Cl₄GaLi (space group P2₁/c) by DFT (r2SCAN) -> highest phonon frequency ω_max 417 cm^-1, ωLO,max at Γ 417 cm^-1, phonon band center 180 cm^-1, Debye temperature θD from the average phonon frequency 345 K, largest gap in the phonon spectrum 42 cm^-1, vibrational zero-point energy 33.5 meV per atom
FOY (space group Pnma) by DFT (r2SCAN) -> highest phonon frequency ω_max 635 cm^-1, ωLO,max at Γ 635 cm^-1, phonon band center 299 cm^-1, Debye temperature θD from the average phonon frequency 573 K, largest gap in the phonon spectrum 0 cm^-1, vibrational zero-point energy 55.6 meV per atom
cotunnite-type BaF₂ by DFT (r2SCAN) -> highest phonon frequency ω_max 377 cm^-1, ωLO,max at Γ 377 cm^-1, phonon band center 177 cm^-1, Debye temperature θD from the average phonon frequency 340 K, largest gap in the phonon spectrum 18 cm^-1, vibrational zero-point energy 33.0 meV per atom; vs experiment: BaF2 (CaF2 type, Fm-3m): Debye temperature = 294 K (298 K, diffraction, X-ray Debye-Waller factors); BaF2 (Fm-3m): zone-centre LO phonon = 326 cm⁻¹ (infrared absorption)
Ca₂Ga₂S₃Se₂ (space group P3̄m1) by r2SCAN+rVV10 -> highest phonon frequency ω_max 467 cm^-1, phonon band center 193 cm^-1, Debye temperature θD from the average phonon frequency 371 K, largest gap in the phonon spectrum 64 cm^-1, vibrational zero-point energy 36.0 meV per atom, cV(298 K) 0.435 J g⁻¹ K⁻¹
alpha-C₂Th (space group C2/c) by DFT (r2SCAN) -> highest phonon frequency ω_max 1552 cm^-1, phonon band center 412 cm^-1, Debye temperature θD from the average phonon frequency 790 K, largest gap in the phonon spectrum 875 cm^-1, vibrational zero-point energy 76.6 meV per atom, cV(298 K) 0.218 J g⁻¹ K⁻¹
Ba₂Lu₂O₅ (space group Ima2) by DFT (r2SCAN) -> highest phonon frequency ω_max 665 cm^-1, ωLO,max at Γ 658 cm^-1, phonon band center 249 cm^-1, Debye temperature θD from the average phonon frequency 477 K, largest gap in the phonon spectrum 41 cm^-1, vibrational zero-point energy 46.2 meV per atom
Br₄Cs₂I₂Nb (space group I4/mmm) by r2SCAN+rVV10 (remark: may be too low, without LO-TO splitting) -> highest phonon frequency ω_max 246 cm^-1
Ag₂CrF₅ (space group Immm) by r2SCAN+U (remark: may be too low, without LO-TO splitting) -> highest phonon frequency ω_max 617 cm^-1